At the r2SCAN+rVV10 level, orthorhombic AgBa2NpS5 (space group Cmc2_1) shows a distance between the nearest silver and sulfur atoms of 2.45 angstrom, a distance between the nearest neptunium and sulfur atoms of 2.52 angstrom and a distance between the nearest barium and sulfur atoms of 3.03 angstrom.

At the DFT-r2SCAN level, rhombohedral Ba2S6ScTa (space group R-3m) shows a distance between the nearest tantalum and sulfur atoms of 2.41 angstrom, a distance between the nearest scandium and sulfur atoms of 2.48 angstrom and a distance between the nearest barium and sulfur atoms of 3.47 angstrom.

According to DFT-r2SCAN, orthorhombic CaCu2O3 (space group Cmmm) has a distance between the nearest copper and oxygen atoms of 1.89 angstrom and a distance between the nearest calcium and oxygen atoms of 2.48 angstrom.

At the DFT-r2SCAN level, monoclinic Au11Mn3 (space group C2/m) shows a distance between the nearest manganese and gold atoms of 2.84 angstrom and an Au–Au nearest-neighbor distance of 2.85 angstrom.

At the DFT-r2SCAN level, tetragonal Al4Ga2NiY (space group P4/mmm) shows a Ga–Ga nearest-neighbor distance of 2.39 angstrom, a distance between the nearest nickel and aluminum atoms of 2.44 angstrom and a distance between the nearest yttrium and gallium atoms of 3.13 angstrom.

At the DFT-r2SCAN level, orthorhombic Cu2ZnZr3 (space group Cmmm) shows a distance between the nearest zirconium and copper atoms of 2.75 angstrom and a distance between the nearest zirconium and zinc atoms of 2.85 angstrom.

According to DFT-r2SCAN, rhombohedral B2Ca2Pd6PtSr (space group R-3m) has a distance between the nearest palladium and boron atoms of 2.15 angstrom, a distance between the nearest palladium and platinum atoms of 2.82 angstrom, a distance between the nearest strontium and palladium atoms of 3.14 angstrom and a distance between the nearest calcium and palladium atoms of 3.21 angstrom.

According to DFT-r2SCAN, tetragonal BNPdSr (space group P4/nmm) has a distance between the nearest boron and nitrogen atoms of 1.36 angstrom, a distance between the nearest palladium and boron atoms of 2.31 angstrom and a distance between the nearest strontium and nitrogen atoms of 2.62 angstrom.

At the r2SCAN+rVV10 level, Bi3InTe4 (space group I4/mmm) shows a distance between the nearest bismuth and tellurium atoms of 3.13 angstrom and a distance between the nearest indium and tellurium atoms of 3.19 angstrom.

At the r2SCAN+rVV10 level, triclinic C30H20Cl2 (space group P-1) shows a distance between the nearest carbon and hydrogen atoms of 1.08 angstrom, a C–C nearest-neighbor distance of 1.34 angstrom and a distance between the nearest carbon and chlorine atoms of 1.74 angstrom.

At the DFT-r2SCAN level, orthorhombic C2CoDy (space group Amm2) shows a C–C nearest-neighbor distance of 1.38 angstrom, a distance between the nearest cobalt and carbon atoms of 1.92 angstrom and a distance between the nearest dysprosium and carbon atoms of 2.62 angstrom.

At the r2SCAN+rVV10 level, monoclinic BiSe5Y6 (space group C2/m) shows a distance between the nearest yttrium and selenium atoms of 2.80 angstrom and a distance between the nearest yttrium and bismuth atoms of 3.05 angstrom.